Calculated properties

OH-terminated amorphous HfO2 (6.7 OH nm⁻²), F atom (bonded to B, and to Hf of the surface) of intact adsorbed BF3, coverage 0.84 per nm² by r2SCAN ΔSCF on r2SCAN+rVV10 geometries (remark: its lab check passed, but had no case like this; one small patch, and a learned potential made the glass; a bond of the surface opens) → F 1s core-electron binding energy (CEBE) from the adsorbate-free substrate's vacuum level on a scale anchored to one measured line 690.71 eV